DFT results

PBE predicts that AuSbO2 (R-3m) has a density of 6.302 g/cm³, a mean distance to the nearest neighbour of 2.432 Å, a lattice constant a of 3.262 Å, a lattice constant c of 30.08 Å and a mean distance from the Sb site to its 6 nearest neighbours of 2.155 Å.
PBEsol predicts that CdSiO3 (R32) has a density of 6.117 g/cm³, a mean distance to the nearest neighbour of 1.895 Å, a lattice constant a of 5.239 Å, a lattice constant c of 12.91 Å and a mean distance from the Cd site to its 3 nearest neighbours of 2.123 Å. In experiments on CdSiO3 (rhombic), the density is 4.93 g/cm³.